Task: estimate the DFT-LDA result for a (11-20)-oriented CZr3 surface [#166] (6.5 Å thick film).
Answer: work function Φ 3.40 eV

Task: estimate the DFT (r2SCAN) result for aluminum on the tantalum site in M-type GdO4Ta (substituted fraction x = 1/4).
Answer: total spin moment per cell 26 μ_B and highest spin magnetic moment among all atomic sites 6.748 μ_B

Task: estimate the DFT (PBEsol) result for KCN [Pmmn].
Answer: volume 22.2 Å3/atom

Task: estimate the PBEsol+D3 result for Ca2Cl2S [#164].
Answer: volume 24.2 Å3/atom